We ran r2SCAN+rVV10 on a vacuum-separated Hf0.5Zr0.5O2 (110) slab containing 8 cation planes and constructed from the non-centrosymmetric orthorhombic structure (space group Pca2_1) ([001] polar axis, Hf and Zr on alternating atomic planes, H2O adsorbed on both surfaces at 1 per 37 Å² each) (remark: not checked against measurements; sensitive to the arrangement of H; the k-mesh can miss a band edge) and found that its mean IE of the two faces is 6.29 eV, its electron affinity E_vac − EC (avg. of both sides) is 1.81 eV and its calculated energy band gap (counting any surface states) is 4.5 eV.
When a vacuum-separated ZrO2 (101) slab containing 8 cation planes and constructed from the non-centrosymmetric orthorhombic structure (space group Pca2_1) (polar direction c, strained -1.5% along both in-plane directions, no surface passivation, sides designated by the polarization of the bulk-truncated slab) is calculated with HSE06 on r2SCAN+rVV10 geometries (remark: not checked against measurements; the film left that phase as it relaxed, and what it became depends on the search; the k-mesh can miss a band edge), the surface ionization energy at the positive end of the polarization is 6.85 eV, the IE of the P⁻ face is 6.84 eV, the EA (positive polar face) is 1.93 eV, the electron affinity χ of the negatively poled surface is 1.92 eV and the calculated energy band gap (counting any surface states) is 4.9 eV.
When a vacuum-separated HfO2 (101) slab containing 8 cation planes and constructed from the non-centrosymmetric orthorhombic structure (space group Pca2_1) (bulk P along [001], H2O surface density of 3 per 36 Å² on each of the two faces) is calculated with r2SCAN+rVV10 (remark: the same calculation in HSE06 missed its lab check; it may have no barrier to the lower form; sensitive to the arrangement of H; only metastable; the k-mesh can miss a band edge), the IP (bulk VBM, P⁺ surface) is 4.43 eV and the IP (bulk VBM, P⁻ surface) is 7.52 eV.